ordered Sr0.5Ca0.5SO4 in No. 148, [0001] axis strained uniaxially by +0.8% by HSE12 → calculated band gap 8.58 eV
ThTlLiSe3 in Cmcm by GGA-PBEsol → calculated band gap 1.85 eV
La4NiO8 in No. 65 by GW (G0W0@r²SCAN) → calculated band gap 2.43 eV
Fe5Zn2Si in No. 65 by HSE (remark: not the ground state) → calculated band gap 0.00 eV
ordered Mo0.5W0.5S1.75Te0.25 in No. 156 by HSE06+D3 → calculated band gap 0.96 eV
Mn2IrCo2PdAl2 in Imma by PBEsol+DMFT → calculated band gap 0.00 eV
Ba3FeSn2O9 in No. 164, +1.6% axial strain along [11-20] at fixed cross-section by HSE → calculated band gap 0.00 eV
PdNi4 in No. 12 by PBEsol+DMFT → calculated band gap 0.00 eV
InSiTe3 in No. 162 by r²SCAN+D3(BJ) → calculated band gap 0.66 eV
Pb2MgSnS4 in Pmm2, on the lattice of Pb2CdSnS4 by HSE → calculated band gap 0.21 eV
CuMoFe2Pt4 in No. 123, (001) in-plane biaxial strain of +1.5%, no out-of-plane cell relaxation by GGA-PBEsol → calculated band gap 0.00 eV
SnZn2SeS2 in No. 12 by HSEsol+SOC → calculated band gap 0.79 eV
Ni3AgIn4 in No. 229, +1.5% [001]/[110] shear strain by GGA-PBEsol → calculated band gap 0.00 eV
BaNaNiF6 in No. 5 by HSE → calculated band gap 2.80 eV
BaGe3S4 in Cmmm by GGA-PBEsol → calculated band gap 0.16 eV
VSnS2Se2 in No. 164 by r²SCAN+rVV10 → calculated band gap 0.00 eV
SnGe5Se3TeS2 in No. 8 by HSE → calculated band gap 0.26 eV
C6H13ClN2 in No. 36, 3 GPa by HSE06+D3(BJ) → calculated band gap 6.32 eV
Ta2Nb2SiC2 in No. 160, (0001) plane strained biaxially by +2.4% by GGA-PBEsol → calculated band gap 0.00 eV
AgAlTiSe4 in No. 82 by HSE → calculated band gap 2.02 eV
CSe2 in Pnma, at 8 GPa by HSE06+D3 → calculated band gap 1.43 eV
Si2C3 in Imma, +2.4% biaxial strain in the (010) plane, other dimensions held by r²SCAN+D3(BJ)-ATM → calculated band gap 0.00 eV
ScMnSe3 in No. 62 by r²SCAN → calculated band gap 0.00 eV
Ca2RuSbO6 in No. 12 by GGA-PBEsol → calculated band gap 0.00 eV
W2CrSe4Te2 in No. 156, 2 GPa by rev-vdW-DF2 → calculated band gap 0.66 eV
Cr2NiAu in No. 123, [110] axis strained uniaxially by +2.4% by r²SCAN → calculated band gap 0.00 eV
Pb4GeSi7 in P3m1, at 4 GPa by LAK → calculated band gap 0.00 eV
UNi2B2C in No. 139, +2.25% axial strain along [110] at fixed cross-section by r²SCAN → calculated band gap 0.00 eV
D019 Fe3Ga in No. 194, (0001) in-plane biaxial strain of +3%, no out-of-plane cell relaxation by r²SCAN → calculated band gap 0.00 eV
Hf3NbRh12 in No. 229, 4 GPa by GGA-PBEsol → calculated band gap 0.00 eV
ZrMnPd6 in No. 123 by HSE12s → calculated band gap 0.00 eV
KNiO6I in P312 by SCAN → calculated band gap 1.91 eV